First-principles data

Crystal, Space group, Functional, Remark, K_0 [GPa], expt.
In₂AlGaO₆, R3, MACE-MPA-0 (machine-learned potential), -, 180, -
Co₃Fe, Pm-3m, EAM (force field), -, 161, -
BaPbSn₂O₆, Pmm2, MACE-MPA-0 (machine-learned potential), -, 119, -
Y₃GaO₆, R3, SevenNet-l3i5 (machine-learned potential), -, 139, -
PtNiSi, F-43m, SevenNet-l3i5 (machine-learned potential), -, 164, -
Mg3Zn3TeSe5, P31m, PET-OMat-S+D3(BJ) (machine-learned potential), -, 53, -
WMoN₂, P3m1, DFT-LDA, -, 309, -
SrZrIn6, P4/mmm, MACE-MPA-0 (machine-learned potential), -, 53, -
Mn₃MgC, Pm-3m, PET-OMat-S (machine-learned potential), -, 121, -
GaAl₄N₅, R3m, MACE-MPA-0 (machine-learned potential), -, 193, -
Ga₄TeSSe₂, P3m1, PBEsol+D3, -, 33, -
In₃AlGa₂N₆, Cm, PET-MAD-S 1.6+D3(BJ) (machine-learned potential), -, 169, -
Cd₆SeS₅, Cm, PET-OMAD-S+D3(BJ) (machine-learned potential), -, 63, -
TiSi2TaC4, P3m1, PET-OMat-S (machine-learned potential), -, 184, -
Pd4Sb4TeSe3, R3, PET-MAD-S 1.6 (machine-learned potential), -, 79, -
anatase-type SnO₂, -, rigid-ion Morse (force field), -, 168, "SnO2 (rutile, P42/mnm): bulk modulus = 218 GPa (K' assumed 7)"
SnSi₂Ge₃, Cmc2₁, PET-MAD-S 1.6 (machine-learned potential), -, 68, -
WSiC₂, P6₃mc, GGA-PBE, -, 220, -
HfSn2GeO8, P2/m, SevenNet-l3i5 (machine-learned potential), -, 189, -
Bi₂SnGeO₇, Imma, SevenNet-l3i5+D3(BJ) (machine-learned potential), -, 180, -
Cd₆Se₅S, P31m, GGA-PBEsol, -, 53, -
GaAl3PSb2As, Pm, PET-MAD-S 1.6 (machine-learned potential), -, 61, -
Na10In2Se7S, Pm, MACE-MPA-0 (machine-learned potential), -, 21, -
ZrTiGe₂O₈, Immm, MACE-MPA-0 (machine-learned potential), -, 193, -
Ti₂Nb₃N₅, P-6m2, PET-MAD-S 1.6 (machine-learned potential), -, 242, -
Cd₄TeS₃, P-43m, GGA-PBEsol, -, 55, -
In₂AlGaP₂As₂, Fmm2, GGA-PBEsol, -, 69, -
In4P3As, I212121, PET-MAD-S 1.6+D3(BJ) (machine-learned potential), -, 64, -
InCu3O2, R-3m, SevenNet-0 (machine-learned potential), doubtful: it relaxed to a cell whose proportions differ from the given one's by over 8%, 76, -
Fe₄AlGaO₈, F-43m, PET-OMat-S (machine-learned potential), -, 144, -
Sr₃Ca₅, I4/mmm, r2SCAN+D3(BJ), -, 16, -
RuCoSi2, P21, PET-OMat-S (machine-learned potential), -, 204, -